Computed values

* clean Pt(111), tricarbonyl(trimethylenemethane)ruthenium adsorbed on a full inhibitor layer of aniline (bound by aniline → aniline*; 1.8 per nm²), A = 1.67 nm² per cell: optB88-vdW//r2SCAN+rVV10 (remark: not checked against measurements; it binds more strongly between the inhibitors) adsorption energy of the intact molecule, negative when bound -0.79 eV
* Ti2N (space group P42/mnm), Ta migration by the vacancy mechanism, on Ti's site, paired with a vacancy of Ti: DFT-r2SCAN transition-state tantalum magnetic moment 0.0 Bohr magnetons, relaxation volume at the saddle point -0.5 Å^3, nearest tantalum-nitrogen distance at the transition state 2.01 Å, nearest tantalum-titanium distance at the transition state 2.57 Å
* bare Si(100), with buckled dimers (p(2×2)), F atom (in C4F6, which has no bond to the surface; bonded to C; F-C 1.30 Å; one of 2 alike) of reacted octafluorocyclobutane (split into C4F6 (with no bond to the surface) and 2 × F (on Si)), coverage 0.85 per nm²: r2SCAN on r2SCAN+rVV10 geometries (remark: other products may be lower; less sure, as electrons probably drifted into a level that the hole pulls down) Bader charge on core-ionised F, counting the hole's positive charge 0.07 e, increase in the adsorbate's Bader electron population with the core hole (an overestimate of the charge transfer) 0.11
* Au(111) with a terrace F density of 7.7 per nm², etch step *AuF2 + *F → AuF3(g) (the Au is an adatom, and takes F from the terrace), surface area of 1.16 nm² per cell: transition-state theory on rev-vdW-DF2//r2SCAN+rVV10 (remark: not checked against measurements; a higher saddle may lie on the way; a lower path may exist; a structure isn't fully relaxed; the products lie above the transition state) log10 k for crossing the barrier at 25 °C (k in s⁻¹) 1.1, log10 k for crossing the barrier at 250 °C (k in s⁻¹) 5.9, log10 k for crossing the barrier at 600 °C (k in s⁻¹) 8.4
* α-cristobalite SiO2(101) with 4.9 single silanols per nm², band of the Mo-C stretch of C bonded to Mo and O (mixed with the skeletal bend at C bonded to Mo and O; the higher in wavenumber of 2 such; one mode per cell) at the reacting site after the step Mo(CO)6 → Mo(CO)5* + CO, 1.6 nm² cell: DFT-PBEsol (remark: the product may have lower forms) average length of the stretching bonds 1.950 Å
* gaseous Mo(CO)3(PF3)⁺, doublet, cation of: tricarbonyl(trifluorophosphine)molybdenum: ωB97X-D3(BJ) ZPVE 0.970 eV
* gaseous NiF3⁻, triplet, anion of: nickel trifluoride: ωB97X-D3(BJ) ω_1 (harmonic, 6 modes in ascending order) 129 1/cm, ω_2 (harmonic, 6 modes in ascending order) 134 1/cm, ω_3 (harmonic, 6 modes in ascending order) 190 1/cm, ω_4 (harmonic, 6 modes in ascending order) 503 1/cm, ω_5 (harmonic, 6 modes in ascending order) 548 1/cm, ω_6 (harmonic, 6 modes in ascending order) 550 1/cm
* gas-phase reaction [Zn(NHMe)2]2 → 2 Zn(NHMe)2: a collision-limit estimate on ωB97M(2)//PBE0-D3(BJ) (remark: not checked against measurements) log10 of the upper-bound first-order rate constant (s⁻¹) in the high-pressure limit at 200 °C 2.9, log10 of the upper-bound first-order rate constant (s⁻¹) in the high-pressure limit at 300 °C 5.7, log10 of the upper-bound first-order rate constant (s⁻¹) in the high-pressure limit at 400 °C 7.8
* hydrolytic scission of the Si–N linkage of SiF$_3$-NHSiH$_3$, a molecular model of silicon nitride, facilitated by 1,2-diaminoethane in aqueous medium, microsolvated by 3 extra waters, 1 mol/L etchant, associative route: ωB97M-V/SMD//B3LYP-D4 (remark: this method missed its lab check; another path, with a much lower barrier, may be taken instead; ωB97M-V's Si-N barriers are far below those from measured etch rates) Δ‡G at 25 °C (greatest increase from the reactants or any preceding local minimum) 49.2 kJ mol⁻¹, log10 of the Eyring rate constant per bond (s⁻¹) at 25 °C and 1 M etchant 4.2
* F-terminated Si$_{0.5}$Ge$_{0.5}$(100)-(2×1) surface with one F per dimer atom, etch step (*Ge)2(*SiF)GeF + F2(g) → (*Ge)2GeF2 + *SiF2 (F2 breaking the Ge-Si dimer bond), surface area of 1.22 nm² per cell: ωB97M-V//r2SCAN+rVV10 (remark: not checked against measurements; one random arrangement of the alloy) energy of the product relative to the separated reactants -7.87 eV
* the gas-phase dissociative electron attachment e⁻ + CClI3 → CClI2⁻ + I: ωB97M-V//ωB97X-D3(BJ) (remark: not checked against measurements) 0 K thermochemical threshold energy -0.73 eV
* pair of neutral Mn and Ag atoms in vacuum, b = 0 trajectory on the lowest electronic state found, as a function of relative translational energy: scalar-relativistic Hartree-Fock (remark: not checked against measurements) r$_{min}$ at 1000 eV 0.605 Å, r$_{min}$ at 3000 eV 0.426 Å
* Ca and Si co-doped wurtzite AlN (4.17% and 4.17% of cation sites, respectively), 0 GPa, Al$_{44}$Ca$_2$Si$_2$N$_{48}$ quasirandom supercell, single configuration: DFT (LDA) (remark: the same calculation in r2SCAN+rVV10 missed its lab check) in-plane optical dielectric constant (perpendicular to c) 4.54, ε$_∞$ parallel to c 4.74
* F on O's site in amorphous InGaZnO4 (cooled at 270 K/ps), mean over sites, Fermi level at the conduction band minimum, against ½F2 and ½O2: HISS (remark: a learned potential made the glass; not checked against measurements; some of its traps are shallow in r2SCAN, and may ionise in a larger cell) ΔE$_f$ (charge -1) 0.32 eV
* β-trisilicon tetranitride, P–B complex (PSi–BSi), charge-state-specific ground-state geometry: DFT-HSE06 (remark: the pair may not be bound; its two charges lie on unlike sites or axes; not checked against measurements) (2-/0) transition level above the valence band 4.42 eV, pressure coefficient of the (0/-2) charge transition level with respect to the valence band edge 17 meV/GPa, d(E$_C$ − E$_T$)/dp, 0/-2 level -4 meV/GPa
* Al(N(CH$_3$)$_2$)2Br* on Al$_3$Sc(111) with mixed Al/Sc termination: r2SCAN+rVV10//rev-vdW-DF2 (remark: the same calculation in rev-vdW-DF2 missed its lab check) adsorption energy E$_{ads}$ (negative = bound) -2.25 eV, energy of formation from Al(s), HBr(g), CH$_4$(g), NH$_3$(g) and H$_2$(g) 0.38 eV
* γ2′-CdAu, (110) single crystal, transport along [001], fully diffuse surface scattering (p = 0): r2SCAN + a Boltzmann size-effect model (remark: not checked against measurements; its bulk resistivity comes from a calculation that missed its lab check) thin-film resistivity at 295 K and 5 nm thickness 18.1 μΩ-cm, thin-film resistivity at 295 K and 10 nm thickness 13.3 μΩ-cm, thin-film resistivity at 295 K and 20 nm thickness 10.7 μΩ-cm
* amorphous In-Ga-Zn oxide (In:Ga:Zn = 5:1:6), O atom (bonded to 2 In and 2 Zn; 3.01 Å from the defect) at an O vacancy holding one H (charge -1; as H on metal; the missing O was bonded to 1 In and 3 Zn; nearest metals Zn at 1.6 Å, Zn at 1.8 Å, In at 2.0 Å, Zn at 2.2 Å and Zn at 3.1 Å): DFT-r2SCAN (remark: such values missed their lab check; a learned potential made the glass; it may ionize in a larger cell; metals trap two of the electrons, and in HSE06 such forms are almost never as stable as charge +1) electric quadrupole coupling constant C_Q of the O-17 nucleus 2.12 MHz, asymmetry η$_Q$ of the quadrupole coupling tensor 0.41
* bare MgO(100), etch step *Mg + *OH + HBr(g) → *Mg-Br + H2O(g) (HBr turning OH into H2O; once the site has reacted with 1 HBr), 1.41 nm² cell: HSE06-D3(BJ)//r2SCAN+rVV10 (remark: not checked against measurements; a barrierless path may exist) barrier height ΔE‡ above the adsorbed pre-reaction complex 1.00 eV, TS energy relative to isolated reactants 0.24 eV, energy barrier for the back reaction from the adsorbed product complex 0.07 eV, overall energy barrier (largest increase from any state to a subsequent one, including desorption) 1.06 eV
* gaseous Mo(CO)4(CNMe)⁺, doublet, cation of: tetracarbonyl(methyl isocyanide)molybdenum: ωB97X-D3(BJ) shortest distance from the central molybdenum atom to a ligand carbon atom 2.005 Å, longest center-to-ligand Mo–C distance 2.173 Å, C-Mo-C bond angle (min.) 88 °, maximum C–Mo–C valence angle 179 °
* hcp cobalt metal (space group P6$_3$/mmc, no. 194), substitutional Y atom (YCo): RPBE (remark: this method missed its lab check) defect relaxation volume 14.6 Å^3, slope of the defect formation energy versus biaxial strain in the (001) plane (tensile positive) -227 meV/%, strain derivative of the defect formation energy under uniaxial tension along [100] -64 meV/%
* Sn-substituted Ta(110) (one host atom replaced in the top layer): r2SCAN+rVV10 on rescaled rev-vdW-DF2 geometries (remark: the same calculation in rev-vdW-DF2 missed its lab check on pure metals) ΔE$_{sub}$ for host + α-Sn(s) → Sn-substituted host + Ta(s) -1.69 eV, impurity segregation energy, E(this site) − E(same site type 4.6 Å deep) -1.27 eV
* gas-phase reaction TeMe(OtBu) → TeMe + OtBu: PBE0-D3(BJ) r(Te-O), leaving ligand, reactant geometry 1.962 Å, Wiberg-Mayer bond order to the leaving group (total) 0.81, compliance-based force constant of the bond that breaks 304 N/m, net charge on the dissociating ligand in the undissociated reactant from Bader analysis -0.56 e, ΔE$_{elec}$ for dissociation into unrelaxed fragments 245 kJ mol⁻¹
* SrTiO$_3$ (perovskite, 8 f.u. cell, 1 La in place of Sr, 1 Al in place of Ti), one SQS realization, zero-stress geometry, s.g. P1: HSE06 on r2SCAN+rVV10 geometries (remark: not checked against measurements) calculated VBM–CBM gap 3.44 eV
* amorphous InGaZnO_x (In/Ga/Zn molar ratio 4/1/1), O atom (bonded to 4 In; 2.42 Å from the defect) at an O vacancy holding one H (charge +1; as H on metal; the missing O was bonded to 4 In; nearest metals In at 2.0 Å, In at 2.3 Å, In at 2.6 Å, In at 2.6 Å and In at 3.5 Å): HSE06 on r2SCAN geometries (remark: such values missed their lab check; a learned potential made the glass) electric quadrupole coupling constant C_Q of the O-17 nucleus -1.61 MHz
* reaction of an adsorbed hydrogen atom with IrH* to yield H$_2$* and an adsorbed iridium atom on the Si-terminated IrSi(011) facet (unit cell with b < a < c): r2SCAN+rVV10//rev-vdW-DF2 (remark: the same calculation in rev-vdW-DF2 missed its lab check; a stray imaginary mode, so a lower structure may lie near; a lower minimum lies just before the saddle; no saddle was found on the path) E$_a$ along the proposed path (from separately adsorbed reactants) 1.29 eV
* intermetallic YAu$_3$ (space group Pmmn, no. 59), DFT-r2SCAN optimised structure, a$_0$ < c$_0$ < b$_0$: DFT-HSE06 Fermi velocity averaged over the Fermi surface 8.73 ×10⁵ m/s
* gas-phase dissociation Ir(acac)⁻ → Ir + acac⁻, acac: acetylacetonato: ωB97M-V//ωB97X-D3(BJ) (remark: not checked against measurements; includes a large, rough spin-orbit shift; a ground state's spin is unsure) D(0 K) 1.11 eV
* atomic Cl adsorbate on the Al-terminated RuAl (100) facet, chlorine coverage of 1.4 nm⁻², most stable position: rev-vdW-DF2 lowest of the three Cl normal-mode frequencies in a rigid host 25 1/cm, Cl vibrational frequency (second highest of three modes, frozen lattice) 65 1/cm, highest of the three Cl normal-mode frequencies in a rigid host 276 1/cm
* MnP-type NiSi (space group Pnma), (001) top surface, current along [010], single crystal with fully diffuse surfaces: r2SCAN + a Boltzmann size-effect model (remark: not checked against measurements; its bulk resistivity comes from a calculation that missed its lab check) thin-film resistivity at 295 K and 5 nm thickness 20.1 μΩ-cm, thin-film resistivity at 295 K and 10 nm thickness 15.0 μΩ-cm, thin-film resistivity at 295 K and 20 nm thickness 12.1 μΩ-cm
* SiF$_3$CH$_3$_ad → SiF$_2$CH$_3$_ad + F_ad on PtSi (011) (Si-terminated, axes b < a < c): RPBE//rev-vdW-DF2 E$_{TS}$ relative to the gas-phase reactant 1.30 eV
* reaction Al(CH3)3Cl* + Cu* → Al(CH3)2Cl* + Cu(CH3)* on Cu(111): r2SCAN+rVV10//rev-vdW-DF2 (remark: the same calculation in rev-vdW-DF2 missed its lab check; the saddle is only one stage's, and another may be higher; DFT didn't follow the whole path) E$_{TS}$ − E$_{IS}$, with the reactants adsorbed separately as the initial state 0.08 eV